DFT-PBEsol gives Tm$_{2}$B$_{5}$C (Pmc2$_{1}$) a bulk modulus B$_{0}$ of 179 GPa.
DFT-r2SCAN gives the indium gallium phosphide InGaP$_{2}$ (Pna2$_{1}$) a bulk modulus B$_{0}$ of 77 GPa.
r²SCAN+U predicts that the barium uranium oxide Ba$_{2}$UO$_{5}$ (Pnma) has a bulk modulus B$_{0}$ of 67 GPa.
DFT-r2SCAN predicts that Ba$_{6}$Pb$_{10}$Zr$_{5}$O$_{16}$S$_{10}$ (I4/mmm) has a bulk modulus B$_{0}$ of 85 GPa.
DFT-r2SCAN gives the palladium gold hydride PdAuH (R3m) a bulk modulus B$_{0}$ of 153 GPa.
DFT-r2SCAN gives CsPbSb (C2/m) a bulk modulus B$_{0}$ of 15 GPa.
DFT-r2SCAN predicts that CrB-type ZrSi has a bulk modulus B$_{0}$ of 150 GPa.
DFT-r2SCAN gives KZnCrO4F (Pna21) a bulk modulus B$_{0}$ of 45 GPa.